Computed values

According to DFT-r2SCAN, Zr₂Cu₂Ga [Immm] has an intensity reflection coefficient at 450 nm of 43 %, an intensity reflection coefficient at 550 nm of 55 %, an intensity reflection coefficient at 633 nm of 60 % and an intensity reflection coefficient at 650 nm of 61 %.

According to DFT-r2SCAN, ZrNbTc₂ [P4/mmm] has an intensity reflection coefficient at 450 nm of 59 %, an intensity reflection coefficient at 550 nm of 58 %, an intensity reflection coefficient at 633 nm of 55 % and an intensity reflection coefficient at 650 nm of 54 %.

According to DFT-r2SCAN, HfIr₂Si₂ [I4/mmm] has an intensity reflection coefficient at 450 nm of 42 %, an intensity reflection coefficient at 550 nm of 48 %, an intensity reflection coefficient at 633 nm of 53 % and an intensity reflection coefficient at 650 nm of 55 %.

At the DFT-r2SCAN level, ZnIn₆Bi [C2/m] shows an intensity reflection coefficient at 450 nm of 86 %, an intensity reflection coefficient at 550 nm of 84 %, an intensity reflection coefficient at 633 nm of 84 % and an intensity reflection coefficient at 650 nm of 84 %.

At the DFT-r2SCAN level, Ti₆RhTe₂ [P6̄2m] shows an intensity reflection coefficient at 450 nm of 52 %, an intensity reflection coefficient at 550 nm of 52 %, an intensity reflection coefficient at 633 nm of 59 % and an intensity reflection coefficient at 650 nm of 60 %.

According to DFT-r2SCAN, MgPd₃Ga₂ [P4/mmm] has an intensity reflection coefficient at 450 nm of 41 %, an intensity reflection coefficient at 550 nm of 46 %, an intensity reflection coefficient at 633 nm of 71 % and an intensity reflection coefficient at 650 nm of 75 %.

According to DFT-r2SCAN, Ti2VFe [P4/mmm] has an intensity reflection coefficient at 450 nm of 53 %, an intensity reflection coefficient at 550 nm of 54 %, an intensity reflection coefficient at 633 nm of 56 % and an intensity reflection coefficient at 650 nm of 57 %.

According to DFT-r2SCAN, V₄CoRh₄ [I4/mmm] has an intensity reflection coefficient at 450 nm of 69 %, an intensity reflection coefficient at 550 nm of 65 %, an intensity reflection coefficient at 633 nm of 66 % and an intensity reflection coefficient at 650 nm of 66 %.

At the DFT-r2SCAN level, Ca2In8Bi [P4/mmm] shows an intensity reflection coefficient at 450 nm of 73 %, an intensity reflection coefficient at 550 nm of 75 %, an intensity reflection coefficient at 633 nm of 77 % and an intensity reflection coefficient at 650 nm of 77 %.

At the DFT-r2SCAN level, full-Heusler Ru₂CrAl shows an intensity reflection coefficient at 450 nm of 63 %, an intensity reflection coefficient at 550 nm of 62 %, an intensity reflection coefficient at 633 nm of 62 % and an intensity reflection coefficient at 650 nm of 62 %.

At the DFT-r2SCAN level, Ir₂Ga₂Si [P3̄m1] shows an intensity reflection coefficient at 450 nm of 45 %, an intensity reflection coefficient at 550 nm of 34 %, an intensity reflection coefficient at 633 nm of 40 % and an intensity reflection coefficient at 650 nm of 42 %.

According to DFT-r2SCAN, Sc4NiAg3 [P4/mmm] has an intensity reflection coefficient at 450 nm of 36 %, an intensity reflection coefficient at 550 nm of 34 %, an intensity reflection coefficient at 633 nm of 42 % and an intensity reflection coefficient at 650 nm of 45 %.

At the DFT-r2SCAN level, Sc₃Au₄In [P4/mmm] shows an intensity reflection coefficient at 450 nm of 40 %, an intensity reflection coefficient at 550 nm of 43 %, an intensity reflection coefficient at 633 nm of 49 % and an intensity reflection coefficient at 650 nm of 50 %.

According to DFT-r2SCAN, Nb₆WSn [Pm3̄] has an intensity reflection coefficient at 450 nm of 59 %, an intensity reflection coefficient at 550 nm of 60 %, an intensity reflection coefficient at 633 nm of 62 % and an intensity reflection coefficient at 650 nm of 63 %.

According to DFT-r2SCAN, ZrPt₂Cu [Pmmn] has an intensity reflection coefficient at 450 nm of 52 %, an intensity reflection coefficient at 550 nm of 55 %, an intensity reflection coefficient at 633 nm of 56 % and an intensity reflection coefficient at 650 nm of 56 %.

At the DFT-r2SCAN level, TaNiIrPt [I4̄m2] shows an intensity reflection coefficient at 450 nm of 56 %, an intensity reflection coefficient at 550 nm of 49 %, an intensity reflection coefficient at 633 nm of 50 % and an intensity reflection coefficient at 650 nm of 49 %.

At the DFT-r2SCAN level, CrMn2CoN [P4/mmm] shows an intensity reflection coefficient at 450 nm of 44 %, an intensity reflection coefficient at 550 nm of 52 %, an intensity reflection coefficient at 633 nm of 48 % and an intensity reflection coefficient at 650 nm of 48 %.

At the DFT-r2SCAN level, ordered Mg₀.₇Zn₀.₃ [P6₃mc] shows an intensity reflection coefficient at 450 nm of 84 %, an intensity reflection coefficient at 550 nm of 83 %, an intensity reflection coefficient at 633 nm of 83 % and an intensity reflection coefficient at 650 nm of 83 %.

According to DFT-r2SCAN, NiRuIr2 [P4/mmm] has an intensity reflection coefficient at 450 nm of 72 %, an intensity reflection coefficient at 550 nm of 76 %, an intensity reflection coefficient at 633 nm of 76 % and an intensity reflection coefficient at 650 nm of 76 %.

According to DFT-r2SCAN, Mg₈CuGa₂ [C2/m] has an intensity reflection coefficient at 450 nm of 80 %, an intensity reflection coefficient at 550 nm of 77 %, an intensity reflection coefficient at 633 nm of 75 % and an intensity reflection coefficient at 650 nm of 75 %.

At the DFT-r2SCAN level, Ti₆VIr₅ [Cmmm] shows an intensity reflection coefficient at 450 nm of 49 %, an intensity reflection coefficient at 550 nm of 57 %, an intensity reflection coefficient at 633 nm of 62 % and an intensity reflection coefficient at 650 nm of 62 %.

At the DFT-r2SCAN level, NaLaCu₂P₂ [P3̄m1] shows an intensity reflection coefficient at 450 nm of 32 %, an intensity reflection coefficient at 550 nm of 36 %, an intensity reflection coefficient at 633 nm of 43 % and an intensity reflection coefficient at 650 nm of 44 %.

According to DFT-r2SCAN, CaPdTe [P6₃/mmc] has an intensity reflection coefficient at 450 nm of 42 %, an intensity reflection coefficient at 550 nm of 46 %, an intensity reflection coefficient at 633 nm of 42 % and an intensity reflection coefficient at 650 nm of 40 %.

According to DFT-r2SCAN, LiCa₂Pt₄Si₃ [P4̄m2] has an intensity reflection coefficient at 450 nm of 46 %, an intensity reflection coefficient at 550 nm of 51 %, an intensity reflection coefficient at 633 nm of 57 % and an intensity reflection coefficient at 650 nm of 57 %.

At the DFT-r2SCAN level, CoCuAs [P4/nmm] shows an intensity reflection coefficient at 450 nm of 43 %, an intensity reflection coefficient at 550 nm of 45 %, an intensity reflection coefficient at 633 nm of 47 % and an intensity reflection coefficient at 650 nm of 49 %.

At the DFT-r2SCAN level, Pd3Pt2Ag3 [Immm] shows an intensity reflection coefficient at 450 nm of 58 %, an intensity reflection coefficient at 550 nm of 64 %, an intensity reflection coefficient at 633 nm of 67 % and an intensity reflection coefficient at 650 nm of 67 %.

According to r2SCAN+rVV10, SrRhBi₂ [Immm] has an intensity reflection coefficient at 450 nm of 40 %, an intensity reflection coefficient at 550 nm of 49 %, an intensity reflection coefficient at 633 nm of 46 % and an intensity reflection coefficient at 650 nm of 47 %.

At the DFT-r2SCAN level, Zr3Ni2Cu4 [P-62m] shows an intensity reflection coefficient at 450 nm of 56 %, an intensity reflection coefficient at 550 nm of 52 %, an intensity reflection coefficient at 633 nm of 51 % and an intensity reflection coefficient at 650 nm of 51 %.

At the DFT-r2SCAN level, La2ScInO [P4/mmm] shows an intensity reflection coefficient at 450 nm of 53 %, an intensity reflection coefficient at 550 nm of 51 %, an intensity reflection coefficient at 633 nm of 52 % and an intensity reflection coefficient at 650 nm of 52 %.

At the DFT-r2SCAN level, Ni₃ZnSi₅ [C2/c] shows an intensity reflection coefficient at 450 nm of 50 %, an intensity reflection coefficient at 550 nm of 39 %, an intensity reflection coefficient at 633 nm of 32 % and an intensity reflection coefficient at 650 nm of 32 %.

According to DFT-r2SCAN, YScPdZn [P4mm] has an intensity reflection coefficient at 450 nm of 37 %, an intensity reflection coefficient at 550 nm of 46 %, an intensity reflection coefficient at 633 nm of 56 % and an intensity reflection coefficient at 650 nm of 58 %.

According to DFT-r2SCAN, LaIrP [P2₁3] has an intensity reflection coefficient at 450 nm of 46 %, an intensity reflection coefficient at 550 nm of 53 %, an intensity reflection coefficient at 633 nm of 53 % and an intensity reflection coefficient at 650 nm of 53 %.